First-principles data

Crystal; Case; Theory; Remark; Se(attacked)–Se(leaving) distance [Å]; Interatomic distance from the attacked Se center to the Br of the reacting molecule [Å]; Separation between the incoming molecule's Br and the transferred H [Å]; Distance of the transferred hydrogen atom from the leaving selenium atom [Å]
amorphous GeSe2; reaction Se-Se + HBr → Se-Br + H-Se of one molecule with one Se-Se bond, at one 2.34 Å bond picked for a low transition state and for a low product, with the attacked Se bonded to 1 Se and 1 Ge, and the leaving Se to 1 Se and 1 Ge at an angle of 101° to the bond, in the product; r2SCAN+rVV10; a learned potential made the glass; 2.84; 2.45; 5.51; 1.48